KC (space group F-43m)
functional: PET-OMAD-S (machine-learned potential)
energy relative to the I41/acd structure: 2874 meV/atom